Calculated properties

NbIr3 [P63/mmc] by PET-OMAD-S (machine-learned potential) → shear modulus (VRH average) 168.7 GPa, E_Hill 430.5 GPa, elastic stiffness coefficient c11 555.2 GPa, elastic stiffness coefficient c12 216.2 GPa, elastic stiffness coefficient c13 179.7 GPa, elastic stiffness coefficient c33 624.6 GPa
WMn2 [Fd-3m] by MACE-MPA-0 (machine-learned potential) → shear modulus (VRH average) 78.46 GPa, E_Hill 208.4 GPa, elastic stiffness coefficient c11 307.1 GPa, elastic stiffness coefficient c12 149.0 GPa, elastic stiffness coefficient c44 78.08 GPa, ν_VRH 0.328
Li7Au2 [P-31m] by MACE-MPA-0 (machine-learned potential) → shear modulus (VRH average) 6.40 GPa, E_Hill 17.85 GPa, elastic stiffness coefficient c11 43.45 GPa, elastic stiffness coefficient c12 22.76 GPa, elastic stiffness coefficient c13 14.74 GPa, elastic stiffness coefficient c33 61.67 GPa
Ga7As3Sb4 [R3] by PET-MAD-S 1.6 (machine-learned potential) → shear modulus (VRH average) 34.69 GPa, E_Hill 85.95 GPa, elastic stiffness coefficient c11 106.9 GPa, elastic stiffness coefficient c12 31.63 GPa, elastic stiffness coefficient c13 25.23 GPa, elastic stiffness coefficient c33 115.5 GPa
Nb6MgPd3 [Amm2] by PET-OMat-S (machine-learned potential) → shear modulus (VRH average) 46.32 GPa, E_Hill 125.9 GPa, ν_VRH 0.359, polycrystalline P-wave velocity 4.954 km/s, polycrystalline transverse sound velocity 2.324 km/s, Θ_D (elastic) 300.3 K
ZrAu3 [Pmmn] by EAM (force field) (remark: doubtful: it relaxed to a cell whose proportions differ from the given one's by over 8%) → shear modulus (VRH average) 18.52 GPa, E_Hill 53.21 GPa, ν_VRH 0.436, polycrystalline P-wave velocity 3.332 km/s, polycrystalline transverse sound velocity 1.121 km/s, Θ_D (elastic) 141.8 K
ZrPd3 [Pm-3m], in the YPd3 lattice by PET-OMAD-S (machine-learned potential) → shear modulus (VRH average) 67.35 GPa, E_Hill 172.3 GPa, elastic stiffness coefficient c11 206.8 GPa, elastic stiffness coefficient c12 92.00 GPa, elastic stiffness coefficient c44 74.96 GPa, ν_VRH 0.280
Mn5Co [P-62m] by MACE-MPA-0 (machine-learned potential) → shear modulus (VRH average) 77.37 GPa, E_Hill 203.3 GPa, elastic stiffness coefficient c11 313.5 GPa, elastic stiffness coefficient c12 158.2 GPa, elastic stiffness coefficient c13 82.57 GPa, elastic stiffness coefficient c33 365.4 GPa